Relaxed structures from a DFT study of the reaction O-Ta(NMe2)4* + H2O → O-Ta(NMe2)3(OH)* + HNMe2 (co-reactant's ligand exchange; following O-H* + Ta(NMe2)5 → O-Ta(NMe2)4* + HNMe2; the grafted Ta is bonded to one O and one OH of the surface) on amorphous Ta2O5 with 4.7 OH per nm²

They can include metastable forms and reference structures, such as a clean host or a free molecule. Learned potentials proposed many of the starting structures, and made any amorphous part.

A slab (C8H37N4O67Ta25), relaxed in r2SCAN+rVV10 with the first 49 atoms held:
141
Lattice="11.1278 0 0 -0.443 11.4116 0 0 0 30" pbc="T T F"
H 3.724 9.519 6
H 2.882 7.387 6.176
O 2.842 9.295 6.318
O 2.924 6.495 6.567
H 0.595 9.244 6.573
H 1.854 0.684 7.546
O 0.745 9.534 7.479
H 6.773 5.905 7.679
O 9.882 7.999 7.74
O 7.698 6.181 7.752
O 4.599 10.291 7.785
O 2.536 0.328 8.125
O 4.84 5.154 8.054
Ta 2.679 9.712 8.248
Ta 3.183 6.081 8.387
O 7.596 0.341 8.471
O 9.711 10.951 8.577
H 5.228 4.593 8.747
O 1.61 5.16 8.701
O 10.525 2.332 8.774
O 10.202 5.142 8.752
Ta 9.133 6.652 8.841
O 3.209 7.957 8.753
Ta 5.841 0.005 9.033
O 1.934 2.64 8.963
Ta 10.502 9.309 9.037
O 4.866 1.625 9.154
Ta 9.224 1.087 9.33
Ta 0.371 3.85 9.551
O 7.918 2.576 9.663
O 1.227 9.525 9.707
Ta 3.028 1.444 9.814
O 8.508 8.423 9.819
O 3.427 10.754 9.916
O -0.254 7.551 10.129
O 3.652 5.793 10.381
O 8.093 5.995 10.474
O 5.946 4.169 10.618
O 5.814 10.594 10.649
Ta 7.89 4.029 10.814
O 9.86 3.814 10.904
O 9.649 0.663 11.041
O 5.704 8.032 10.97
O 10.435 9.963 11.014
O 1.763 1.004 11.234
O 3.557 2.826 11.165
O 1.224 3.877 11.188
Ta 7.494 7.897 11.373
O 2.809 8.551 11.393
Ta 0.813 8.418 11.549
Ta 4.329 4.616 11.55
Ta 4.376 9.511 11.623
Ta -0.194 11.397 12.207
O 1.233 6.763 12.41
O 7.711 9.393 12.484
O 3.772 11.205 12.525
O -0.039 2.012 12.551
O 8.006 3.516 12.581
Ta 1.954 2.721 12.723
O 10.222 8.106 12.73
O 1.01 9.989 12.714
O 5.357 5.568 12.864
Ta 10.069 3.587 12.95
O 2.924 4.607 12.957
O 9.972 5.431 12.953
O 7.705 6.811 12.984
O 4.807 8.997 13.366
O 3.568 2.296 13.684
O 9.741 11.073 13.716
O 1.627 0.879 13.785
O 0.785 3.912 13.841
Ta 1.811 5.879 14.037
Ta 3.476 0.381 14.092
Ta 9.674 6.977 14.063
Ta 8.246 10.114 14.188
O 6.716 11.291 14.174
Ta 6.486 5.975 14.304
O 3.059 7.2 14.3
O 9.37 3.119 14.687
O 0.158 6.639 14.93
O 8.66 8.422 14.951
O 2.864 10.088 15.024
O 8.319 5.638 15.137
O 6.234 4.268 15.171
Ta 4.078 8.625 15.225
O 5.687 7.259 15.282
O 4.821 0.819 15.477
Ta 7.935 3.67 15.758
O 2.349 5.222 15.83
Ta 6.516 0.168 15.945
H 10.386 0.894 15.901
O 5.35 9.805 16.126
O 8.075 10.671 16.142
O 7.304 1.985 16.201
H 1.914 4.459 16.218
H -0.235 10.331 16.255
H 0.281 8.653 16.418
H 10.621 2.43 16.735
C 10.742 1.346 16.824
H 3.002 6.932 16.77
O 3.384 7.826 16.824
H 0.691 1.147 16.913
C 0.048 9.566 16.978
H 6.629 8.818 17.091
H 8.408 7.24 17.152
H 0.971 9.887 17.477
O 8.447 4.135 17.566
H 6.817 6.57 17.579
H 8.756 5.031 17.732
C 7.609 7.26 17.889
N 10.111 9.309 17.95
O 6.978 0.041 17.974
N 10.026 0.849 17.993
N 7.071 8.622 17.995
H 10.561 7.253 18.134
Ta 8.561 10.55 18.073
H 7.004 0.917 18.433
H 5.232 7.832 18.697
H 7.649 3.011 18.781
C 10.458 8.155 18.752
H 10.252 2.727 18.904
H 7.981 6.94 18.864
H 5.451 9.568 18.944
C 5.956 8.607 18.962
C 10.382 1.665 19.145
H 0.302 8.315 19.239
O 7.092 2.411 19.313
H 6.223 2.824 19.3
H 0.308 1.52 19.424
H 9.717 7.972 19.529
H 9.754 1.433 20.001
H 6.353 8.418 19.961
N 8.267 10.616 20.053
H 6.239 11.125 20.266
H 10.327 10.205 20.35
C 9.415 10.363 20.923
C 7.127 10.98 20.872
H 7.772 0.501 21.414
H 9.239 9.485 21.559
H 6.922 10.202 21.619
H 9.581 11.22 21.588

A slab (C8H37N4O67Ta25), relaxed in r2SCAN+rVV10 with the first 49 atoms held:
141
Lattice="11.1278 0 0 -0.443 11.4116 0 0 0 30" pbc="T T F"
H 3.724 9.519 6
H 2.882 7.387 6.176
O 2.842 9.295 6.318
O 2.924 6.495 6.567
H 0.595 9.244 6.573
H 1.854 0.684 7.546
O 0.745 9.534 7.479
H 6.773 5.905 7.679
O 9.882 7.999 7.74
O 7.698 6.181 7.752
O 4.599 10.291 7.785
O 2.536 0.328 8.125
O 4.84 5.154 8.054
Ta 2.679 9.712 8.248
Ta 3.183 6.081 8.387
O 7.596 0.341 8.471
O 9.711 10.951 8.577
H 5.228 4.593 8.747
O 1.61 5.16 8.701
O 10.525 2.332 8.774
O 10.202 5.142 8.752
Ta 9.133 6.652 8.841
O 3.209 7.957 8.753
Ta 5.841 0.005 9.033
O 1.934 2.64 8.963
Ta 10.502 9.309 9.037
O 4.866 1.625 9.154
Ta 9.224 1.087 9.33
Ta 0.371 3.85 9.551
O 7.918 2.576 9.663
O 1.227 9.525 9.707
Ta 3.028 1.444 9.814
O 8.508 8.423 9.819
O 3.427 10.754 9.916
O -0.254 7.551 10.129
O 3.652 5.793 10.381
O 8.093 5.995 10.474
O 5.946 4.169 10.618
O 5.814 10.594 10.649
Ta 7.89 4.029 10.814
O 9.86 3.814 10.904
O 9.649 0.663 11.041
O 5.704 8.032 10.97
O 10.435 9.963 11.014
O 1.763 1.004 11.234
O 3.557 2.826 11.165
O 1.224 3.877 11.188
Ta 7.494 7.897 11.373
O 2.809 8.551 11.393
Ta 4.329 4.614 11.549
Ta 0.812 8.417 11.548
Ta 4.375 9.515 11.621
Ta -0.19 11.395 12.209
O 1.229 6.759 12.403
O 7.706 9.393 12.489
O 3.78 11.216 12.522
O -0.039 2.011 12.559
O 8.006 3.511 12.579
Ta 1.953 2.724 12.726
O 10.216 8.105 12.726
O 1.008 9.985 12.716
O 9.972 5.427 12.946
O 5.358 5.557 12.868
Ta 10.065 3.584 12.954
O 2.922 4.614 12.953
O 7.701 6.809 12.981
O 4.809 9.009 13.364
O 3.573 2.313 13.69
O 9.746 11.069 13.722
O 1.644 0.882 13.781
O 0.787 3.914 13.841
Ta 1.812 5.885 14.032
Ta 3.499 0.399 14.094
Ta 9.673 6.97 14.058
Ta 8.252 10.108 14.189
O 6.744 11.31 14.198
Ta 6.486 5.972 14.306
O 3.044 7.225 14.286
O 9.364 3.132 14.694
O 0.157 6.632 14.927
O 8.664 8.413 14.952
O 2.867 10.107 15.027
O 8.319 5.642 15.129
O 6.239 4.268 15.186
Ta 4.071 8.636 15.217
O 5.681 7.265 15.268
O 4.85 0.829 15.475
Ta 7.937 3.677 15.782
O 2.38 5.242 15.82
Ta 6.537 0.169 15.97
H 9.982 1.076 15.969
O 5.344 9.814 16.128
H 2.001 4.453 16.215
O 8.07 10.627 16.16
O 7.334 1.982 16.251
H 0.282 8.636 16.341
H -0.263 10.312 16.3
H 0.504 1.091 16.6
C 10.585 1.33 16.833
H 3.018 6.923 16.753
O 3.383 7.825 16.813
H 10.534 2.414 16.992
C 0.031 9.5 16.964
H 8.253 7.108 17.122
H 6.56 8.767 17.07
H 0.944 9.793 17.495
O 8.473 4.203 17.558
H 6.646 6.511 17.591
H 8.799 5.1 17.685
H 10.488 7.076 17.835
C 7.472 7.17 17.876
N 10.091 9.15 17.912
O 7.012 0.003 18
N 10.143 0.623 18.029
N 6.998 8.555 17.973
Ta 8.543 10.38 18.083
H 7.114 0.871 18.464
C 10.43 7.899 18.561
H 5.114 7.873 18.662
H 7.846 6.845 18.848
H 7.905 3 18.9
C 5.885 8.593 18.947
H 0.89 0.611 19.011
H 8.73 1.742 19.022
H 0.295 7.977 19.023
H 5.446 9.585 18.958
C 11.005 1.015 19.142
H -0.033 2.108 19.188
H 9.713 7.643 19.339
O 7.915 2.15 19.368
H 6.273 8.351 19.937
H 10.609 0.667 20.092
N 8.299 10.379 20.076
H 6.343 11.145 20.284
H 10.259 9.647 20.429
C 7.188 10.843 20.894
C 9.344 9.877 20.968
H 7.941 0.292 21.497
H 9.003 8.976 21.495
H 6.861 10.053 21.582
H 9.579 10.627 21.734

A slab (C8H37N4O67Ta25), relaxed in r2SCAN+rVV10 with the first 49 atoms held:
141
Lattice="11.1278 0 0 -0.443 11.4116 0 0 0 30" pbc="T T F"
H 3.724 9.519 6
H 2.882 7.387 6.176
O 2.842 9.295 6.318
O 2.924 6.495 6.567
H 0.595 9.244 6.573
H 1.854 0.684 7.546
O 0.745 9.534 7.479
H 6.773 5.905 7.679
O 9.882 7.999 7.74
O 7.698 6.181 7.752
O 4.599 10.291 7.785
O 2.536 0.328 8.125
O 4.84 5.154 8.054
Ta 2.679 9.712 8.248
Ta 3.183 6.081 8.387
O 7.596 0.341 8.471
O 9.711 10.951 8.577
H 5.228 4.593 8.747
O 1.61 5.16 8.701
O 10.525 2.332 8.774
O 10.202 5.142 8.752
Ta 9.133 6.652 8.841
O 3.209 7.957 8.753
Ta 5.841 0.005 9.033
O 1.934 2.64 8.963
Ta 10.502 9.309 9.037
O 4.866 1.625 9.154
Ta 9.224 1.087 9.33
Ta 0.371 3.85 9.551
O 7.918 2.576 9.663
O 1.227 9.525 9.707
Ta 3.028 1.444 9.814
O 8.508 8.423 9.819
O 3.427 10.754 9.916
O -0.254 7.551 10.129
O 3.652 5.793 10.381
O 8.093 5.995 10.474
O 5.946 4.169 10.618
O 5.814 10.594 10.649
Ta 7.89 4.029 10.814
O 9.86 3.814 10.904
O 9.649 0.663 11.041
O 5.704 8.032 10.97
O 10.435 9.963 11.014
O 1.763 1.004 11.234
O 3.557 2.826 11.165
O 1.224 3.877 11.188
Ta 7.494 7.897 11.373
O 2.809 8.551 11.393
Ta 4.327 4.611 11.549
Ta 0.812 8.415 11.55
Ta 4.374 9.514 11.618
Ta -0.189 11.397 12.204
O 1.238 6.761 12.411
O 7.709 9.389 12.491
O 3.77 11.216 12.514
O -0.046 2.014 12.557
O 8.003 3.512 12.579
Ta 1.945 2.729 12.727
O 10.224 8.103 12.73
O 1.013 9.989 12.712
O 5.366 5.536 12.875
Ta 10.056 3.584 12.958
O 2.92 4.617 12.954
O 9.973 5.427 12.951
O 7.707 6.807 12.981
O 4.808 9.016 13.364
O 3.561 2.309 13.688
O 9.754 11.066 13.72
O 1.63 0.883 13.779
O 0.781 3.914 13.844
Ta 1.815 5.887 14.045
Ta 3.482 0.391 14.084
Ta 9.676 6.972 14.064
Ta 8.261 10.111 14.19
O 6.75 11.325 14.164
Ta 6.496 5.964 14.305
O 3.032 7.238 14.324
O 9.346 3.132 14.697
O 0.16 6.63 14.933
O 8.677 8.422 14.956
O 2.88 10.109 15.037
O 8.329 5.652 15.14
O 6.254 4.275 15.218
O 5.687 7.272 15.239
Ta 4.093 8.641 15.225
O 4.849 0.839 15.446
Ta 7.951 3.684 15.818
O 2.381 5.205 15.814
Ta 6.538 0.188 15.924
H 10.114 0.994 15.895
O 5.371 9.829 16.126
O 8.071 10.665 16.145
H 2.03 4.388 16.175
O 7.329 1.995 16.293
H -0.202 10.36 16.327
H 0.349 8.688 16.353
H 0.583 1.145 16.64
C 10.637 1.331 16.783
H 3.079 6.945 16.809
O 3.453 7.841 16.849
H 10.514 2.416 16.873
C 0.054 9.531 16.985
H 7.96 7.163 17.089
H 6.429 8.969 17.331
H 10.373 7.077 17.543
O 8.55 4.259 17.559
H 8.864 5.173 17.577
H 0.926 9.817 17.585
H 6.346 6.704 17.666
N 10.055 9.141 17.847
C 7.263 7.244 17.921
O 6.978 0.022 17.976
N 10.154 0.673 17.991
Ta 8.58 10.437 18.072
N 6.958 8.666 18.161
H 7.027 0.907 18.351
C 10.307 7.808 18.363
H 7.683 6.799 18.823
H 0.15 7.79 18.876
H 0.765 1.258 19.021
C 10.801 1.312 19.129
H 9.548 7.48 19.066
H 5.108 8.147 19.053
H 10.535 2.378 19.171
C 5.99 8.753 19.277
H 5.685 9.787 19.413
H 8.715 4.431 19.491
H 10.524 0.833 20.063
H 7.948 1.147 20.1
N 8.36 10.627 20.05
H 6.461 8.383 20.188
O 8.901 4.947 20.289
H 9.385 8.845 20.53
H 9.772 4.652 20.568
C 8.064 0.263 20.729
C 8.888 9.68 21.018
H 6.626 11.337 21.047
H 8.603 0.587 21.628
H 8.09 9.278 21.656
H 9.619 10.168 21.678

A slab (C8H37N4O67Ta25), relaxed in r2SCAN+rVV10 with the first 49 atoms held:
141
Lattice="11.1278 0 0 -0.443 11.4116 0 0 0 30" pbc="T T F"
H 3.724 9.519 6
H 2.882 7.387 6.176
O 2.842 9.295 6.318
O 2.924 6.495 6.567
H 0.595 9.244 6.573
H 1.854 0.684 7.546
O 0.745 9.534 7.479
H 6.773 5.905 7.679
O 9.882 7.999 7.74
O 7.698 6.181 7.752
O 4.599 10.292 7.785
O 2.536 0.328 8.125
O 4.84 5.154 8.054
Ta 2.679 9.712 8.248
Ta 3.183 6.081 8.387
O 7.596 0.341 8.471
O 9.711 10.951 8.577
H 5.228 4.592 8.747
O 1.61 5.16 8.701
O 10.525 2.332 8.774
O 10.202 5.142 8.752
Ta 9.133 6.652 8.841
O 3.209 7.957 8.753
Ta 5.841 0.005 9.033
O 1.934 2.64 8.963
Ta 10.502 9.309 9.037
O 4.866 1.625 9.154
Ta 9.224 1.087 9.33
Ta 0.372 3.85 9.551
O 7.918 2.576 9.663
O 1.227 9.526 9.707
Ta 3.028 1.444 9.814
O 8.508 8.423 9.819
O 3.427 10.754 9.916
O -0.254 7.551 10.128
O 3.652 5.792 10.381
O 8.093 5.994 10.474
O 5.946 4.169 10.618
O 5.814 10.594 10.649
Ta 7.89 4.029 10.814
O 9.86 3.814 10.904
O 9.649 0.663 11.041
O 5.704 8.032 10.97
O 10.435 9.963 11.014
O 1.763 1.004 11.234
O 3.557 2.826 11.165
O 1.224 3.877 11.188
Ta 7.494 7.897 11.373
O 2.809 8.551 11.393
Ta 4.322 4.609 11.552
Ta 0.817 8.393 11.558
Ta 4.371 9.519 11.612
Ta -0.186 11.39 12.198
O 1.243 6.75 12.413
O 7.711 9.395 12.48
O 3.762 11.227 12.5
O -0.051 2.013 12.553
O 7.998 3.515 12.581
Ta 1.934 2.737 12.727
O 10.231 8.108 12.742
O 1.017 9.986 12.711
O 9.959 5.434 12.949
O 5.371 5.508 12.901
Ta 10.055 3.585 12.954
O 2.917 4.625 12.958
O 7.705 6.817 12.987
O 4.815 9.042 13.361
O 3.549 2.317 13.704
O 9.751 11.063 13.716
O 1.621 0.885 13.775
O 0.764 3.924 13.819
Ta 3.466 0.389 14.069
Ta 1.815 5.879 14.091
Ta 9.684 6.97 14.066
Ta 8.255 10.113 14.18
O 6.737 11.324 14.155
Ta 6.496 5.985 14.315
O 2.991 7.311 14.293
O 9.358 3.135 14.701
O 8.67 8.421 14.946
O 0.163 6.616 14.957
O 2.861 10.132 15.045
O 8.333 5.645 15.133
O 5.678 7.296 15.236
Ta 4.063 8.652 15.206
O 6.245 4.333 15.305
O 4.827 0.86 15.451
O 2.428 5.16 15.75
H 10.309 0.906 15.849
Ta 7.984 3.7 15.837
Ta 6.531 0.189 15.915
H 2.924 4.406 16.149
O 5.35 9.853 16.125
O 8.066 10.67 16.128
O 7.297 2.017 16.244
H 4.828 3.757 16.283
H -0.169 10.357 16.257
H 4.101 2.452 16.361
H 0.35 8.676 16.356
H 10.607 2.408 16.738
H 0.678 1.124 16.77
C 10.726 1.321 16.762
O 4.093 3.334 16.763
H 3.068 6.958 16.8
O 3.446 7.851 16.842
C 0.094 9.56 16.95
H 8.245 7.201 17.102
H 6.55 8.879 17.142
H 0.996 9.858 17.499
O 8.603 4.173 17.575
H 6.64 6.616 17.59
H 9.048 5.017 17.706
H 10.49 7.167 17.883
C 7.482 7.256 17.873
N 10.125 9.248 17.871
O 7.006 0.08 17.974
N 10.099 0.768 17.958
N 7.029 8.648 18.02
Ta 8.598 10.496 18.05
H 7.13 0.987 18.282
C 10.423 8.018 18.575
H 7.873 6.896 18.825
H 5.188 7.957 18.81
H 10.28 2.605 18.961
C 5.968 8.685 19.047
C 10.545 1.551 19.104
H 0.274 8.098 19.068
H 5.52 9.674 19.073
H 0.509 1.497 19.205
H 9.678 7.803 19.339
H 10.088 1.199 20.024
H 6.406 8.455 20.019
N 8.349 10.578 20.037
H 6.398 11.34 20.247
H 10.331 9.895 20.348
C 9.441 10.158 20.914
C 7.263 11.086 20.853
H 8.028 0.569 21.403
H 9.141 9.3 21.529
H 6.955 10.343 21.6
H 9.709 10.972 21.601

A slab (C6H30N3O67Ta25), relaxed in r2SCAN+rVV10 with the first 49 atoms held:
131
Lattice="11.1278 0 0 -0.443 11.4116 0 0 0 30" pbc="T T F"
H 3.724 9.519 6
H 2.882 7.387 6.176
O 2.842 9.295 6.318
O 2.924 6.495 6.567
H 0.595 9.244 6.573
H 1.854 0.684 7.546
O 0.745 9.534 7.479
H 6.773 5.905 7.679
O 9.882 7.999 7.74
O 7.698 6.181 7.752
O 4.599 10.291 7.785
O 2.536 0.328 8.125
O 4.84 5.154 8.054
Ta 2.679 9.712 8.248
Ta 3.183 6.081 8.387
O 7.596 0.341 8.471
O 9.711 10.951 8.577
H 5.228 4.593 8.747
O 1.61 5.16 8.701
O 10.525 2.332 8.774
O 10.202 5.142 8.752
Ta 9.133 6.652 8.841
O 3.209 7.957 8.753
Ta 5.841 0.005 9.033
O 1.934 2.64 8.963
Ta 10.502 9.309 9.037
O 4.866 1.625 9.154
Ta 9.224 1.087 9.33
Ta 0.371 3.85 9.551
O 7.918 2.576 9.663
O 1.227 9.525 9.707
Ta 3.028 1.444 9.814
O 8.508 8.423 9.819
O 3.427 10.754 9.916
O -0.254 7.551 10.129
O 3.652 5.793 10.381
O 8.093 5.995 10.474
O 5.946 4.169 10.618
O 5.814 10.594 10.649
Ta 7.89 4.029 10.814
O 9.86 3.814 10.904
O 9.649 0.663 11.041
O 5.704 8.032 10.97
O 10.435 9.963 11.014
O 1.763 1.004 11.234
O 3.557 2.826 11.165
O 1.224 3.877 11.188
Ta 7.494 7.897 11.373
O 2.809 8.551 11.393
Ta 4.328 4.612 11.55
Ta 0.813 8.424 11.545
Ta 4.379 9.509 11.615
Ta -0.201 11.403 12.206
O 1.229 6.762 12.409
O 7.704 9.39 12.475
O 3.756 11.202 12.513
O -0.046 2.026 12.556
O 8.008 3.506 12.583
Ta 1.949 2.721 12.72
O 10.214 8.105 12.72
O 1.005 9.989 12.716
O 5.364 5.53 12.882
Ta 10.047 3.59 12.97
O 2.921 4.599 12.955
O 9.961 5.431 12.971
O 7.699 6.806 12.99
O 4.811 9.006 13.357
O 3.561 2.278 13.684
O 9.724 11.093 13.696
O 1.61 0.874 13.776
O 0.787 3.922 13.843
Ta 1.779 5.858 14.026
Ta 3.452 0.362 14.078
Ta 9.659 6.998 14.064
O 6.656 11.291 14.114
Ta 8.226 10.149 14.184
Ta 6.485 5.963 14.319
O 3.068 7.177 14.256
O 9.381 3.172 14.733
O 0.152 6.654 14.917
O 8.643 8.452 14.948
O 2.878 10.068 15.021
O 6.265 4.289 15.244
O 8.322 5.675 15.166
Ta 4.035 8.569 15.185
O 5.679 7.265 15.266
O 4.814 0.783 15.46
O 2.345 5.253 15.825
Ta 6.554 0.27 15.895
Ta 7.981 3.737 15.851
H 10.154 0.905 15.968
O 8.045 10.78 16.067
O 7.335 2.001 16.204
O 5.385 9.754 16.161
H 1.913 4.519 16.268
H 0.598 0.937 16.777
H 3.013 6.894 16.787
O 3.358 7.806 16.792
H 7.496 8.142 16.845
H 0.467 8.647 16.798
H 6.078 9.224 16.8
C 10.654 1.156 16.896
H 10.569 2.237 17.064
H 9.998 6.946 17.227
O 7.133 8.709 17.541
O 8.538 4.202 17.601
H 0.323 10.243 17.552
C 0.149 9.182 17.7
H 8.748 5.106 17.856
O 6.437 11.37 17.921
N 10.101 0.429 18.028
N 9.866 8.913 17.983
Ta 8.414 10.271 18.044
C 9.702 7.476 18.144
H 8.672 7.225 18.403
H 5.75 10.88 18.387
H 0.784 8.829 18.522
H 10.362 7.112 18.944
H 0.715 0.782 19.165
C 10.755 0.918 19.239
H 10.568 1.992 19.363
H 7.568 0.813 20.028
N 8.025 10.321 19.998
H 10.402 0.389 20.12
H 8.928 8.467 20.429
C 7.323 11.386 20.692
C 8.414 9.281 20.934
H 6.369 11.033 21.109
H 7.533 8.868 21.443
H 8.369 0.337 21.536
H 9.083 9.682 21.707

A slab (C6H30N3O67Ta25), relaxed in r2SCAN+rVV10 with the first 49 atoms held:
131
Lattice="11.1278 0 0 -0.443 11.4116 0 0 0 30" pbc="T T F"
H 3.724 9.519 6
H 2.882 7.387 6.176
O 2.842 9.295 6.318
O 2.924 6.495 6.567
H 0.595 9.244 6.573
H 1.854 0.684 7.546
O 0.745 9.534 7.479
H 6.773 5.905 7.679
O 9.882 7.999 7.74
O 7.698 6.181 7.752
O 4.599 10.291 7.785
O 2.536 0.328 8.125
O 4.84 5.154 8.054
Ta 2.679 9.712 8.248
Ta 3.183 6.081 8.387
O 7.596 0.341 8.471
O 9.711 10.951 8.577
H 5.228 4.593 8.747
O 1.61 5.16 8.701
O 10.525 2.332 8.774
O 10.202 5.142 8.752
Ta 9.133 6.652 8.841
O 3.209 7.957 8.753
Ta 5.841 0.005 9.033
O 1.934 2.64 8.963
Ta 10.502 9.309 9.037
O 4.866 1.625 9.154
Ta 9.224 1.087 9.33
Ta 0.371 3.85 9.551
O 7.918 2.576 9.663
O 1.227 9.525 9.707
Ta 3.028 1.444 9.814
O 8.508 8.423 9.819
O 3.427 10.754 9.916
O -0.254 7.551 10.129
O 3.652 5.793 10.381
O 8.093 5.995 10.474
O 5.946 4.169 10.618
O 5.814 10.594 10.649
Ta 7.89 4.029 10.814
O 9.86 3.814 10.904
O 9.649 0.663 11.041
O 5.704 8.032 10.97
O 10.435 9.963 11.014
O 1.763 1.004 11.234
O 3.557 2.826 11.165
O 1.224 3.877 11.188
Ta 7.494 7.897 11.373
O 2.809 8.551 11.393
Ta 0.811 8.421 11.55
Ta 4.328 4.612 11.55
Ta 4.376 9.511 11.618
Ta -0.187 11.405 12.194
O 1.222 6.769 12.413
O 7.715 9.399 12.467
O 3.763 11.212 12.51
O -0.049 2.024 12.554
O 8.003 3.506 12.58
Ta 1.942 2.735 12.728
O 10.202 8.114 12.738
O 1.01 9.99 12.714
O 5.364 5.527 12.882
Ta 10.046 3.584 12.973
O 2.916 4.617 12.956
O 9.955 5.43 12.962
O 7.692 6.814 12.992
O 4.808 9.009 13.361
O 3.559 2.304 13.685
O 9.752 11.094 13.699
O 1.621 0.885 13.776
O 0.777 3.923 13.844
Ta 1.809 5.888 14.041
Ta 3.469 0.385 14.076
Ta 9.66 6.975 14.065
O 6.7 11.292 14.114
Ta 8.258 10.141 14.163
Ta 6.488 5.956 14.323
O 3.055 7.215 14.299
O 9.357 3.148 14.721
O 0.149 6.649 14.922
O 8.642 8.445 14.972
O 2.879 10.103 15.03
O 6.253 4.265 15.228
O 8.314 5.668 15.165
Ta 4.083 8.631 15.22
O 5.683 7.259 15.268
O 4.843 0.821 15.441
Ta 7.947 3.681 15.848
O 2.342 5.237 15.831
Ta 6.545 0.198 15.887
H 10.379 0.901 15.962
O 5.385 9.798 16.124
O 8.123 10.799 16.056
H 1.912 4.483 16.24
O 7.335 1.966 16.262
H 0.457 8.841 16.439
H 7.806 8.258 16.645
H 3.029 6.952 16.803
O 3.396 7.852 16.826
H 0.692 1.23 16.943
C 10.725 1.316 16.904
H 10.492 2.386 16.926
H 6.481 8.901 17.053
H 0.346 10.475 17.105
H 10.099 7.11 17.16
C 0.248 9.421 17.346
O 7.346 8.601 17.443
O 8.517 4.213 17.584
H 8.733 5.138 17.741
N 10.036 9.109 17.852
O 6.536 11.296 17.935
Ta 8.572 10.435 17.999
N 10.127 0.65 18.055
C 9.951 7.674 18.091
H 1.015 9.152 18.082
H 5.868 10.77 18.387
H 8.995 7.402 18.538
H 10.754 7.366 18.773
H 10.231 2.377 19.249
H 0.528 1.327 19.336
C 10.56 1.331 19.27
N 8.186 10.311 19.958
H 7.316 0.544 20.112
H 10.156 0.846 20.155
H 9.569 8.765 20.353
C 7.237 11.122 20.708
C 8.8 9.342 20.858
H 6.381 10.525 21.05
H 8.048 8.653 21.264
H 8.164 0.115 21.606
H 9.265 9.857 21.709

A slab (C6H30N3O67Ta25), relaxed in r2SCAN+rVV10 with the first 49 atoms held:
131
Lattice="11.1278 0 0 -0.443 11.4116 0 0 0 30" pbc="T T F"
H 3.724 9.519 6
H 2.882 7.387 6.176
O 2.842 9.295 6.318
O 2.924 6.495 6.567
H 0.595 9.244 6.573
H 1.854 0.684 7.546
O 0.745 9.534 7.479
H 6.773 5.905 7.679
O 9.882 7.999 7.74
O 7.698 6.181 7.752
O 4.599 10.291 7.785
O 2.536 0.328 8.125
O 4.84 5.154 8.054
Ta 2.679 9.712 8.248
Ta 3.183 6.081 8.387
O 7.596 0.341 8.471
O 9.711 10.951 8.577
H 5.228 4.593 8.747
O 1.61 5.16 8.701
O 10.525 2.332 8.774
O 10.202 5.142 8.752
Ta 9.133 6.652 8.841
O 3.209 7.957 8.753
Ta 5.841 0.005 9.033
O 1.934 2.64 8.963
Ta 10.502 9.309 9.037
O 4.866 1.625 9.154
Ta 9.224 1.087 9.33
Ta 0.371 3.85 9.551
O 7.918 2.576 9.663
O 1.227 9.525 9.707
Ta 3.028 1.444 9.814
O 8.508 8.423 9.819
O 3.427 10.754 9.916
O -0.254 7.551 10.129
O 3.652 5.793 10.381
O 8.093 5.995 10.474
O 5.946 4.169 10.618
O 5.814 10.594 10.649
Ta 7.89 4.029 10.814
O 9.86 3.814 10.904
O 9.649 0.663 11.041
O 5.704 8.032 10.97
O 10.435 9.963 11.014
O 1.763 1.004 11.234
O 3.557 2.826 11.165
O 1.224 3.877 11.188
Ta 7.494 7.897 11.373
O 2.809 8.551 11.393
Ta 4.326 4.611 11.549
Ta 0.822 8.412 11.546
Ta 4.377 9.518 11.613
Ta -0.193 11.397 12.204
O 1.239 6.731 12.377
O 7.721 9.387 12.474
O 3.76 11.225 12.507
O -0.053 2.021 12.557
O 8.001 3.505 12.581
Ta 1.936 2.728 12.72
O 1.016 9.987 12.708
O 10.252 8.102 12.755
O 2.917 4.614 12.95
O 5.369 5.521 12.886
Ta 10.043 3.587 12.969
O 9.947 5.435 12.97
O 7.708 6.814 12.998
O 4.814 9.031 13.356
O 3.545 2.315 13.72
O 9.741 11.086 13.701
O 1.621 0.881 13.764
O 0.771 3.929 13.814
Ta 1.77 5.867 14.03
Ta 3.467 0.388 14.077
Ta 9.667 6.986 14.076
O 6.68 11.301 14.108
O 2.966 7.301 14.244
Ta 8.24 10.148 14.187
Ta 6.484 5.971 14.32
O 9.374 3.184 14.733
O 0.166 6.603 14.945
O 8.652 8.444 14.951
O 2.877 10.119 15.048
O 8.32 5.684 15.176
O 5.637 7.265 15.239
Ta 4.011 8.597 15.174
O 6.258 4.306 15.267
O 4.844 0.811 15.446
O 2.499 5.155 15.71
H 3.055 4.377 15.803
Ta 6.574 0.277 15.89
Ta 7.984 3.748 15.863
H 10.16 0.92 15.973
O 8.059 10.782 16.065
O 7.346 2.011 16.213
O 5.397 9.772 16.15
H 0.443 8.696 16.731
H 0.597 0.973 16.796
H 3.091 6.91 16.826
O 3.388 7.834 16.809
H 6.074 9.239 16.784
C 10.65 1.18 16.905
H 7.52 8.155 16.854
H 10.556 2.26 17.068
H 9.98 6.973 17.212
O 7.149 8.719 17.547
H 0.319 10.281 17.514
O 8.54 4.211 17.611
C 0.155 9.217 17.653
H 8.828 5.096 17.853
O 6.445 11.38 17.919
N 10.096 0.449 18.034
N 9.885 8.938 17.982
C 9.732 7.5 18.145
Ta 8.421 10.282 18.053
H 0.821 8.854 18.445
H 5.758 10.879 18.372
H 8.717 7.246 18.454
H 10.435 7.133 18.906
H 0.701 0.817 19.181
C 10.739 0.948 19.248
H 10.548 2.022 19.364
H 7.549 0.805 20.038
N 8.029 10.325 20.006
H 10.384 0.422 20.13
H 8.956 8.482 20.436
C 7.312 11.379 20.701
C 8.423 9.284 20.94
H 6.362 11.014 21.115
H 7.543 8.854 21.437
H 8.352 0.335 21.547
H 9.077 9.691 21.723
